Computed values

Calculations on Y8PtSe4S3 (space group R-3m) with r²SCAN yield an avg. Bader vol. (Y) of 15.7 Å^3, an avg. Bader vol. (Pt) of 35.1 Å^3, an avg. Bader vol. (Se) of 31.9 Å^3 and an avg. Bader vol. (S) of 27.9 Å^3.
Calculations on Cs6Au3H2Cl (space group C2/m, monoclinic) with r2SCAN+rVV10 yield an avg. Bader vol. (Cs) of 40.9 Å^3, an avg. Bader vol. (Au) of 49.1 Å^3, an avg. Bader vol. (H) of 22.6 Å^3 and an avg. Bader vol. (Cl) of 37.8 Å^3.
With r²SCAN, we obtain for KH2PO3S (space group Cm, monoclinic) an avg. Bader vol. (K) of 20.7 Å^3, an avg. Bader vol. (H) of 1.2 Å^3, an avg. Bader vol. (P) of 4.5 Å^3, an avg. Bader vol. (O) of 16.9 Å^3 and an avg. Bader vol. (S) of 36.4 Å^3.
With r²SCAN, we obtain for Ti4TaCo (space group Cmmm, orthorhombic) an avg. Bader vol. (Ti) of 14.5 Å^3, an avg. Bader vol. (Ta) of 21.3 Å^3 and an avg. Bader vol. (Co) of 17.0 Å^3.
With r²SCAN, we obtain for Cu(AsF6)F (space group Imma, orthorhombic) an avg. Bader vol. (Cu) of 8.9 Å^3, an avg. Bader vol. (As) of 5.1 Å^3 and an avg. Bader vol. (F) of 14.4 Å^3.
With r2SCAN+rVV10, we obtain for silver antimony selenide (space group Pnma, orthorhombic) an avg. Bader vol. (Ag) of 22.9 Å^3, an avg. Bader vol. (Sb) of 24.6 Å^3 and an avg. Bader vol. (Se) of 29.0 Å^3.
Calculations on La2MgNi4Sn3 (space group P-4m2) with r²SCAN yield an avg. Bader vol. (La) of 22.8 Å^3, an avg. Bader vol. (Mg) of 7.1 Å^3, an avg. Bader vol. (Ni) of 19.0 Å^3 and an avg. Bader vol. (Sn) of 24.2 Å^3.
With r2SCAN+rVV10, we obtain for RbSb2Cl7 (space group P-1) an avg. Bader vol. (Rb) of 28.0 Å^3, an avg. Bader vol. (Sb) of 20.5 Å^3 and an avg. Bader vol. (Cl) of 32.0 Å^3.
With r²SCAN, we obtain for CaSc3Ga4 (space group P4/mmm, tetragonal) an avg. Bader vol. (Ca) of 13.2 Å^3, an avg. Bader vol. (Sc) of 12.7 Å^3 and an avg. Bader vol. (Ga) of 26.7 Å^3.
Calculations on Ba4Mn2PtO10 (space group Cmce, orthorhombic) with r2SCAN+U yield an avg. Bader vol. (Ba) of 22.7 Å^3, an avg. Bader vol. (Mn) of 6.8 Å^3, an avg. Bader vol. (Pt) of 12.1 Å^3 and an avg. Bader vol. (O) of 12.9 Å^3.
Calculations on HfZrTiNi2Pd2As4 (space group Pm, monoclinic) with r²SCAN yield an avg. Bader vol. (Hf) of 13.4 Å^3, an avg. Bader vol. (Zr) of 14.0 Å^3, an avg. Bader vol. (Ti) of 10.6 Å^3, an avg. Bader vol. (Ni) of 12.7 Å^3, an avg. Bader vol. (Pd) of 18.3 Å^3 and an avg. Bader vol. (As) of 20.8 Å^3.
With r²SCAN, we obtain for Sr2Ag6InGa (space group C2/m, monoclinic) an avg. Bader vol. (Sr) of 21.9 Å^3, an avg. Bader vol. (Ag) of 25.7 Å^3, an avg. Bader vol. (In) of 27.7 Å^3 and an avg. Bader vol. (Ga) of 21.2 Å^3.
Calculations on Cs2ThF6 (space group Immm, orthorhombic) with r²SCAN yield an avg. Bader vol. (Cs) of 35.4 Å^3, an avg. Bader vol. (Th) of 17.5 Å^3 and an avg. Bader vol. (F) of 16.3 Å^3.
With r²SCAN, we obtain for PdAs3 (space group Im-3) an avg. Bader vol. (Pd) of 18.1 Å^3 and an avg. Bader vol. (As) of 21.0 Å^3.
Calculations on Ba6In2NF (space group Fm-3m, cubic) with r2SCAN+rVV10 yield an avg. Bader vol. (Ba) of 31.3 Å^3, an avg. Bader vol. (In) of 59.7 Å^3, an avg. Bader vol. (N) of 18.1 Å^3 and an avg. Bader vol. (F) of 15.3 Å^3.
With r²SCAN, we obtain for LaAuAs2 (space group P4/nmm, tetragonal) an avg. Bader vol. (La) of 21.2 Å^3, an avg. Bader vol. (Au) of 20.1 Å^3 and an avg. Bader vol. (As) of 24.5 Å^3.